Calculated properties

compound & symmetry & case & theory & remark & substitutional energy [eV] \\
\hline
BiNiLa & P6$_{3}$/mmc, No. 194 & phosphorus substitutional on bismuth, substituted fraction x = 1/12 & PBEsol & - & -1.55 \\
TlSe-type GaInTe$_{2}$ & I4/mcm, No. 140 & hafnium substitutional on indium, substituted fraction x = 1/8 & PBEsol & doubtful: the cell's symmetry or starting geometry may have kept it from a lower structure & 0.63 \\
Ag$_{3}$PdBa$_{4}$ & Pmm2, No. 25 & gold substitutional on palladium, substituted fraction x = 1/4 & TM & doubtful: it includes the strain energy of another functional's geometry & -0.36 \\
Cu2ZnSiO4 & C2/m & F substituting for O (4-fold site), 1 in 16 & HSE06 & doubtful: it includes the strain energy of another functional's geometry & 1.17 \\
Cd2GeAs4 & Pnma & Sb substituting for Cd, 1 in 8 & PBEsol & doubtful & 1.17 \\
In6Ga2As5Sb3 & Pm & Te substituting for Sb (next to 1 Ga and 3 In), 1 in 6 & SG4 & doubtful: it includes the strain energy of another functional's geometry & -0.16 \\
Pd2Au7 & P-31m & Ni substituting for Au (next to 6 Au and 6 Pd), 1 in 21 & PBEsol & - & 0.60 \\
thortveitite-type scandium disilicate & - & iron substitutional on scandium, substituted fraction x = 1/8 & HSE06 & - & 5.58 \\
Zn$_{3}$Ti$_{3}$N & Fd$\bar{3}$m, No. 227 & sulfur substitutional on nitrogen, substituted fraction x = 1/4 & SevenNet-l3i5 (machine-learned potential) & - & 0.99 \\
AlIn$_{6}$As$_{4}$Sb$_{3}$ & Cm, No. 8 & lead substitutional on indium (site 3 of 6), substituted fraction x = 1/18 & vdW-DF2 & doubtful: it includes the strain energy of another functional's geometry & 0.66 \\
Al$_{2}$AgSc$_{2}$ & P4/mbm, No. 127 & gold substitutional on silver, substituted fraction x = 1/6 & SevenNet-l3i5 (machine-learned potential) & - & -1.00 \\
cadmium indium selenide (CdIn$_{2}$Se$_{4}$) & I4$_{1}$/amd, No. 141 & tin substitutional on indium, substituted fraction x = 1/8 & HSE06 & doubtful: it includes the strain energy of another functional's geometry & 1.10 \\
B2 RuV & Pm$\bar{3}$m, No. 221 & lithium substitutional on vanadium, substituted fraction x = 1/16 & PBEsol & - & -0.75 \\
Ti5PtZn2 & C2/m & In substituting for Zn, 1 in 8 & TM & doubtful: it includes the strain energy of another functional's geometry & 0.04 \\
rhombohedral barium titanate & R3m, No. 160 & lutetium substitutional on barium, substituted fraction x = 1/9 & HSE06 & - & 0.27 \\
anti-Ruddlesden–Popper Bi$_{2}$Ca$_{4}$O & - & chlorine substitutional on oxygen, substituted fraction x = 1/5 & LDA & doubtful: it includes the strain energy of another functional's geometry & 3.50 \\
La2TaIr3Si4 & P-4m2 & Nb substituting for Ta, 1 in 4 & HSE06 & - & -0.06 \\
L12 Pt3In & Pm-3m & Cd substituting for Pt, 1 in 24 & HSE06 & - & -0.28 \\
Al$_{6}$RhBa & P4/mmm, No. 123 & gallium substitutional on aluminum (next to 5 Al), substituted fraction x = 1/24 & PBEsol & - & -0.54 \\
thallium(I) phosphate (Tl$_{3}$PO$_{4}$) & P6$_{3}$, No. 173 & germanium substitutional on phosphorus, substituted fraction x = 1/4 & r2SCAN & - & 4.74 \\
HfIn$_{2}$SiO$_{7}$ & Cm, No. 8 & germanium substitutional on indium, substituted fraction x = 1/6 & PET-OMat-S (machine-learned potential) & - & 1.35 \\
BiRhS$_{2}$ & R$\bar{3}$m, No. 166 & selenium substitutional on sulfur, substituted fraction x = 1/14 & LDA & doubtful: it includes the strain energy of another functional's geometry & 0.63 \\
B$_{6}$C & R$\bar{3}$m, No. 166 & gallium substitutional on boron (next to 1 C), substituted fraction x = 1/48 & PBEsol & doubtful: the cell isn't fully relaxed & 3.39 \\
Sn$_{2}$V$_{5}$Ti & P$\bar{4}$m2, No. 115 & hafnium substitutional on titanium, substituted fraction x = 1/4 & HSE06 & doubtful: the cells may differ in a second way, such as a distortion that only some of them made, so their differences needn't come from the stated change & 0.48 \\